Formula & Space group & Case & Functional & Remark & Result \\
\hline
FeB-type BTi & - & Sc$_{\mathrm{Ti}}$, 1 out of 16 & r²SCAN & - & unit-cell parameter a 6.136 Å; b-axis length 3.059 Å; lattice parameter c 4.581 Å; mean dopant-site bond length (CN = 7) 2.438 Å; ΔV$_{atom}$/V$_{atom}$ 1.435 % \\
Mg$_2$O$_3$Zn & - & film with its surfaces parallel to the (10$\bar{1}$0) planes, t$_{film}$ ≈ 10 Å, surface ∥ parent {211}_cubic, outermost Mg → Ca & PBEsol & - & CBM depth below vacuum 2.25 eV \\
ordered Ga$_{0.6}$Al$_{0.4}$Sb & - & film with its surfaces parallel to the (11$\bar{2}$0) planes, t$_{film}$ ≈ 9 Å, surface ∥ parent {110}_cubic, outermost Sb → Bi & HSE06@PBE & - & valence band maximum below the vacuum level 4.48 eV \\
In$_2$S$_3$(11$\bar{2}$0) slab & R$\bar{3}$, no. 148 & 9.7 Å thin film & PBE+D3 & doubtful: it includes the strain energy of another functional's geometry & surface formation energy 0.49 J m-2 \\